Computed values

HSE06 run on C interstitial near the SiO₂/4H-SiC(112̄0) interface, 0.8 Å into the amorphous SiO2 from interface 1, bonded to 1 C + 1 O at charge +2, bonded to 1 C + 1 O + 1 Si at charge 0 (remark: one site in one model; a metastable level; this method missed its lab check) finished: ε(+1/0) − E_VBM, a-SiO₂ = 3.01 eV, (+1/0) charge transition level below the CBM of amorphous SiO₂ = 4.46 eV
HSE06 run on nitrogen vacancy near the interface of (11̄00)-oriented GaN with SiO₂, d = 3.4 Å from interface 2 into GaN, NN: 4 Ga (remark: one site in one model; this method missed its lab check) finished: ε(+1/0) − E_VBM, a-SiO₂ = 4.21 eV, (+1/0) charge transition level below the CBM of amorphous SiO₂ = 3.26 eV, 0/-1 CTL relative to the GaN VBM = 3.07 eV, distance below the GaN CBM of the Fermi level at which charge states 0 and -1 have equal formation energy = 0.14 eV, ε(0/-1) − E_VBM, a-SiO₂ = 4.34 eV, (0/-1) charge transition level below the CBM of amorphous SiO₂ = 3.13 eV
HSE06 run on V_Si near the SiO₂/Si(110) interface, 1.0 Å into Si from interface 1, site bonded to 1 O and 3 Si (remark: one site in one model; includes a wider rearrangement of the stack; this method missed its lab check) finished: ε(0/-1) − E_VBM, a-SiO₂ = 4.65 eV, (0/-1) charge transition level below the CBM of amorphous SiO₂ = 2.82 eV
HSE06 run on O vacancy near the interface of m-HfO₂(001) on a-SiO₂, a-SiO₂ side, 3.4 Å from interface 1, site with 2 Si nearest neighbors (remark: one site in one model; a metastable level; this method missed its lab check) finished: ε(+1/0) − E_VBM, a-SiO₂ = 2.52 eV, (+1/0) charge transition level below the CBM of amorphous SiO₂ = 4.96 eV